Task: estimate the r²SCAN+D3(BJ) result for a neutral vacant selenium site (site 4 of 5) in Hf<sub>3</sub>SSe<sub>5</sub> [P3m1] (36-atom simulation cell).
Answer: average outward breathing displacement of the defect's nearest neighbours 0.057 Å and largest displacement magnitude among host-lattice atoms 0.057 Å

Task: estimate the r²SCAN+D3(BJ) result for a neutral vacant silver site (site 1 of 3) in Au<sub>3</sub>Ag<sub>3</sub>In<sub>2</sub> [P2] (32-atom simulation cell).
Answer: electronic density of states near the Fermi level (within about 0.4 eV) 0.278 states/eV per atom

Task: estimate the GGA-PBE result for Sc<sub>4</sub>AlInN<sub>6</sub> [C2/m] (remark: doubtful: it includes the strain energy of another functional's geometry).
Answer: E<sub>f</sub> -1.41 eV per atom

Q: What does GGA-PBEsol give for a film, in (101) orientation, of NiFe (about 10 Å thick, with manganese in place of the outermost iron)?
A: The work function φ is 4.87 eV.

Task: estimate the r²SCAN result for the (010) surface of Ta2O5 [Cmmm] (6.5 Å film).
Answer: valence band maximum below the vacuum level 5.88 eV

Q: What does GGA-PBE give for GeSiCSn(11-20) surface [P3m1] (slab thickness = 5.6 Å)?
A: The E<sub>surf</sub> is 0.93 J/m².

Task: estimate the r²SCAN result for zinc-blende AlP [F-43m].
Answer: frequency of the highest optical mode at Γ in the computed cell 438.4 cm⁻¹

Q: What does GGA-PBE give for B<sub>2</sub>AsSb [P3m1]?
A: The calculated E<sub>g</sub> is 0.62 eV.